{"formula": "PuCl3", "sg": "P6_3/m, #176", "xc": "LDA+U+SOC", "net magnetic moment μ [μ_B/atom]": 1.12}
{"formula": "IrIn2", "sg": "Fm-3m", "case": "(110) surface, 8.9 Å film", "xc": "r2SCAN meta-GGA", "workfunction [eV]": 4.35}
{"formula": "CaMg2Cu2", "sg": "C2/m", "xc": "SevenNet-l3i5 (machine-learned potential)", "bulk modulus B0 [GPa]": 42}
{"formula": "AlPd8Fe2(001) surface", "sg": "C2/m, #12", "case": "11.6 Å film", "xc": "MACE-MPA-0 (machine-learned potential)", "surface energy [J/m^2]": 1.71}
{"formula": "MoTa3", "sg": "Immm, #71", "xc": "DFT (PBEsol)", "DOS near EF (about ±0.4 eV) [states/eV per atom]": 0.939}
{"formula": "Ru3Ti5", "sg": "P4/mmm, #123", "xc": "HISS", "DOS near EF (about ±0.2 eV) [states/eV per atom]": 0.516}
{"formula": "SnSb2Te4", "sg": "R-3m", "case": "Ir substituting for Sb, 1 in 8", "xc": "HSE06 hybrid DFT", "remark": "doubtful: it includes the strain energy of another functional's geometry", "substitutional energy [eV]": 0.09}
{"formula": "Pd2LaBaSb2", "sg": "P-3m1, #164", "case": "neutral palladium-on-lanthanum antisite defect (PdLa), 24-atom cell", "xc": "r2SCAN meta-GGA", "remark": "doubtful", "DOS near EF (about ±0.4 eV) [states/eV per atom]": 0.520}